First-principles data

## TiNiGeV [Pmn21]
DFT (PBEsol) results
volume: 13.4 Å3/atom

## RuCoAl4 (11-20) surface [R-3m], 8.1-Å-thick slab
DFT (PBEsol) results
electron work function: 4.53 eV